{"formula": "Al0.75B0.25N", "sg": "P63mc", "case": "random alloy", "xc": "r²SCAN", "mixing energy [meV atom⁻¹]": 186.0, "Ω (regular solution model) [eV per shared site]": 1.984, "crystallographic density Dx [g cm⁻³]": 3.32, "relative volume of mixing ΔV_mix/V_Vegard [%]": 1.5}
{"formula": "C0.031Si0.969", "sg": "Fd-3m", "case": "random alloy", "xc": "r²SCAN", "mixing energy [meV atom⁻¹]": 38.2, "Ω (regular solution model) [eV per shared site]": 1.282, "crystallographic density Dx [g cm⁻³]": 2.36, "relative volume of mixing ΔV_mix/V_Vegard [%]": -0.7}
{"formula": "Ga0.883Al0.117N", "sg": "P6_3mc", "case": "random alloy", "xc": "r²SCAN", "mixing energy [meV atom⁻¹]": 1.6, "Ω (regular solution model) [eV per shared site]": 0.031, "crystallographic density Dx [g cm⁻³]": 5.81, "relative volume of mixing ΔV_mix/V_Vegard [%]": 0.0}
{"formula": "Pb0.633Zn0.367Te", "sg": "Fm-3m", "case": "random alloy", "xc": "r²SCAN+rVV10", "remark": "The cell didn't keep the structure that is given, since its atoms moved up to 1.5 Å from their sites, so its values are those of a distorted form", "mixing energy [meV atom⁻¹]": 16.0, "Ω (regular solution model) [eV per shared site]": 0.138, "crystallographic density Dx [g cm⁻³]": 7.21, "relative volume of mixing ΔV_mix/V_Vegard [%]": 9.5}